Compound	System	Theory	Remark	Result
amorphous phosphosilicate with a 1:8 phosphorus-to-silicon atom ratio (represented by Si32P4O74)	reaction Si-O + H2S → Si-SH + H-O of one molecule with one Si-O bond, in the product state after cleavage of one typical Si–O bond (length 1.61 Å, Si–O–Si angle 158°, Si center bound to 4 O, departing O to 2 Si)	r2SCAN+rVV10	the glass is a bond-switching model	Bader atomic charge Q of the attacked silicon centre 3.13 e; net atomic charge of the leaving O from Bader analysis -1.47 e; Bader charge on the S atom of the molecule -0.71 e; Bader charge of the transferred hydrogen 0.66 e
non-crystalline La2Si2O7	reaction Si-O + CH3OH → Si-OCH3 + H-O of one molecule with one Si-O bond, product, typical Si–O bond of 1.64 Å, attacked Si: 4 O, leaving O: 1 Si, 2 La at 86°, 165° to the bond	r2SCAN+rVV10	a learned potential made the glass; other bonds change too; the molecule splits at another bond first	Bader atomic charge Q of the attacked silicon centre 3.21 e; net atomic charge of the leaving O from Bader analysis -1.31 e; Bader charge on the O atom of the molecule -1.39 e; Bader charge of the transferred hydrogen 0.61 e
FSG dielectric (SiOF) with [F] = 7 at.% (Si36F8O68)	reaction Si-O + HBr → Si-Br + H-O of one molecule with one Si-O bond, at one 1.62 Å bond picked for a low transition state, with the attacked Si bonded to 1 F and 3 O, and the leaving O to 2 Si at an angle of 122° to the bond, at the transition state	r2SCAN+rVV10	the glass is a bond-switching model; the attacked bond doesn't fully break	Bader atomic charge Q of the attacked silicon centre 3.21 e; net atomic charge of the leaving O from Bader analysis -1.56 e; Bader charge on the Br atom of the molecule -0.59 e; Bader charge of the transferred hydrogen 0.60 e